crystal & symmetry & case & functional & remark & energy of substitution [eV] \\
\hline
Ta4AlGe & P4/mcc & Nb substituting for Ta, 1 in 16 & r²SCAN+SOC & doubtful: it includes the strain energy of another functional's geometry & -0.05 \\
PdWP2 & P63/mmc & Se_P, 1 in 16 & r²SCAN+SOC & - & 0.59 \\
fergusonite CaMoO4 & - & Re_Mo, 1 in 4 & HSE06 & - & 2.33 \\
CrNiF6 & R-3 & O substituting for F, 1 in 24 & r²SCAN+rVV10 & - & 1.87 \\
Sc2PdCuAl4 & Amm2 & Nb_Sc (next to 10 Al and 3 Cu), 1 in 8 & PBEsol & - & 1.28 \\
melilite-type Sr2MnGe2O7 & - & N_O (site 2 of 3), 1 in 28 & PBEsol & - & 3.99 \\
Ti3Co2Cu3 & P-62m & Pd_Cu, 1 in 9 & PBEsol & - & -0.93 \\
Ca2MnPd3As4 & P-4m2 & Cd_Ca, 1 in 8 & PBEsol & - & 2.94 \\
RbNaS & P4/nmm & Cd_Na, 1 in 8 & HSE06 & doubtful: it includes the strain energy of another functional's geometry & 2.25 \\
In3PAs2 & P21 & Sn_In (site 2 of 3), 1 in 12 & vdW-DF2 & doubtful: it includes the strain energy of another functional's geometry & 0.66 \\
Pt5Al & Cmmm & Co_Pt (site 1 of 3), 1 in 30 & PBEsol & - & 0.17 \\
Ga5Al2P3As4 & P1 & Ge substituting for Al (next to 4 As), 1 in 4 & SevenNet-0 (machine-learned potential) & - & 1.01 \\
Zr5AlSb3 & P63/mcm & Sn_Al, 1 in 4 & PBEsol & - & 0.11 \\
wurtzstannite Cu2ZnGeS4 & - & Fe_Cu, 1 in 8 & SevenNet-l3i5 (machine-learned potential) & - & 0.30 \\
In7P2Sb5 & P1 & Te_Sb (site 5 of 5), 1 in 10 & r2SCAN & doubtful & 0.07 \\
YCuSe2 & P21/c & Sr_Y, 1 in 8 & vdW-DF-C09 & doubtful: it includes the strain energy of another functional's geometry & 0.93 \\
Ti2Sn2S5Se3 & Cm & As_S (site 3 of 4), 1 in 10 & HSE06 & doubtful: it includes the strain energy of another functional's geometry & 1.82 \\
Ti6PdAu & Pm-3 & In_Pd, 1 in 4 & r2SCAN & - & 0.43 \\
MgYZn & P31m & Al_Mg, 1 in 9 & PBEsol & - & -0.57 \\
GaAl5As3Sb3 & Pmm2 & Si substituting for Sb (site 1 of 3), 1 in 6 & r2SCAN & - & 1.16 \\
Ta3V2N5 & P-6m2 & C substituting for N (site 1 of 3), 1 in 20 & WC & doubtful: it includes the strain energy of another functional's geometry & 2.32 \\
Sr2MgAu4Ge3 & C222 & Sn substituting for Ge (4-fold site), 1 in 9 & r2SCAN & - & -0.35 \\
Ge9Si5 & Cm & Sb_Ge (site 2 of 9), 1 in 27 & LAK & doubtful: it includes the strain energy of another functional's geometry & 1.33 \\
CaZnIn5 & P4/mmm & Y_Ca, 1 in 4 & r²SCAN+SOC & doubtful: it includes the strain energy of another functional's geometry & -0.33 \\